DFT-PBEsol gives tetragonal Cd5OS4 (I-4m2) an elastic Debye temperature of 212.0 K.
DFT-r2SCAN gives orthorhombic Hg3MgS2Se2 (Cmm2) an elastic Debye temperature of 167.3 K.
DFT-PBEsol predicts that orthorhombic Sr4Rh3P (strontium rhodium phosphide) (Pmm2) has an elastic Debye temperature of 218.5 K.
DFT-PBEsol predicts that hexagonal Ir-Pb compound IrPb (P6_3/mmc) has an elastic Debye temperature of 214.4 K.
DFT-HSE06 predicts that rhombohedral Sr2AsI (R-3m) has an elastic Debye temperature of 199.3 K.
DFT-PBEsol gives orthorhombic VCr2InB4 (vanadium chromium indium boride) (Pmmm) an elastic Debye temperature of 649.5 K.
DFT-PBEsol gives tetragonal V-Pd-Au compound V2PdAu (P4/mmm) an elastic Debye temperature of 397.1 K.
DFT-r2SCAN predicts that monoclinic La4PTe2S (P2/m) has an elastic Debye temperature of 264.1 K.
DFT-HSE06 predicts that tetragonal Ag-Cu-Al compound Ag2CuAl (P4/mmm) (constrained to the Ni2CuAl lattice) has an elastic Debye temperature of 392.1 K.
DFT-PBEsol predicts that monoclinic Ir-Cu-Al-In compound Ir6Cu3AlIn2 (C2/m) has an elastic Debye temperature of 292.2 K.
DFT-PBEsol gives tetragonal CaB2O4 (I4/m) an elastic Debye temperature of 609.9 K.
PET-OMAD-S (machine-learned potential) gives tetragonal WTeO6 (P4/mmm) an elastic Debye temperature of 597.0 K.
DFT-r2SCAN gives monoclinic Zr-Ti-Nb compound ZrTi2Nb6 (C2/m) an elastic Debye temperature of 238.6 K.
DFT-PBEsol predicts that orthorhombic CaLaCuSSe2 (Cmcm) has an elastic Debye temperature of 262.6 K and a hole mass (harmonic mean over directions) of 0.708 m_e.
DFT-HSE06 predicts that triclinic RbPH (P1) has an elastic Debye temperature of 151.6 K.
DFT-PBEsol gives TiMo5 (Cmmm) an elastic Debye temperature of 457.6 K.
DFT-HSE06 predicts that triclinic InAsS3Se (P1) (constrained to the InPS3Se lattice) has an elastic Debye temperature of 190.7 K.
DFT (LDA) predicts that BaAgSeF (P4/nmm) has an elastic Debye temperature of 256.1 K.
DFT-r2SCAN predicts that tetragonal MgCd3Te4 (magnesium cadmium telluride) (P-4m2) has an elastic Debye temperature of 168.0 K.
DFT-r2SCAN gives orthorhombic Hf-Ga-Al compound Hf4Ga3Al (Pmm2) an elastic Debye temperature of 329.6 K.
DFT-PBEsol predicts that Ta4NbV3Fe4 (P2/m) has an elastic Debye temperature of 361.6 K.
MACE-MPA-0 (machine-learned potential) predicts that GaAl6NAs6 (Cm) has an elastic Debye temperature of 341.9 K.
DFT-PBEsol gives tetragonal Zr-Pt-Ni compound ZrPt2Ni (I4/mmm) an elastic Debye temperature of 341.3 K.
DFT-PBEsol gives orthorhombic Pt-Al compound Pt5Al3 (Pbam) an elastic Debye temperature of 304.7 K.